Crystal, Space group, Case, Functional, Electronic DOS in a window of about ±0.4 eV centered on the Fermi energy [states/eV per atom]
Y₈GeP₃Te₄, R3̄m, "Yᵢ⁰, 32 atoms/cell", HSE, 0.350